Computed values

| Formula | Symmetry | Case | Method | Remark | Result |
|---|---|---|---|---|---|
| baddeleyite-type hafnium oxide | - | pair made of an oxygen vacancy and a carbon dopant on an oxygen site (V_{O}–C_{O}), on O bonded to 4 Hf at 2.20 Å on average and O bonded to 4 Hf at 2.20 Å on average, magnetization 1 μB per cell at charge -1 and 0 μB per cell at charge -2, not the lowest-energy form at charge -1 | HSE06 | - | transition level above valence band (-1/-2) 4.38 eV; transition level below conduction band (-1/-2) 1.34 eV |
| 1T-hafnium disulfide | - | gold dopant on a hafnium site (Au_{Hf}) | r2SCAN+rVV10 with HSE06 band edges | spin-orbit coupling matters here, and is left out; a charge may not be stable; less sure for a partly filled d or f shell | transition level above valence band (0/-1) 0.71 eV; transition level below conduction band (0/-1) 1.15 eV |
| single Te atom adsorbed on a suspended 2H-WSe2 monolayer | - | - | rev-vdW-DF2 | such values missed their lab check | transition level above valence band (0/-1) 1.69 eV; transition level below conduction band (0/-1) -0.09 eV; transition level relative to the vacuum level (0/-1) -3.63 eV |
| ordered Mg0.125Zn0.875Se | F-43m, #216 | boron interstitial (B_{i}), ordered phase of the alloy | r2SCAN with HSE06 band edges | a lower state may be missing; the host's gap may be too narrow | transition level above valence band (+1/0) 1.65 eV; transition level below conduction band (+1/0) 0.85 eV; transition level above valence band (0/-1) 2.27 eV; transition level below conduction band (0/-1) 0.22 eV |